Calculations on substitutional carbon on the oxygen site in monoclinic HfO2 (oxygen site having 4 hafnium neighbours, mean distance 2.20 Å, excess of spin-up over spin-down worth 0 μB at charge 0 and 1 μB at charge -1) with r2SCAN (remark: one charge is never the lowest (negative U); the spin is unsure; a lower electronic state was found; such energies were too low in their lab check) yield a vertical defect-to-conduction-band transition energy, initial charge -1 of 4.34 eV.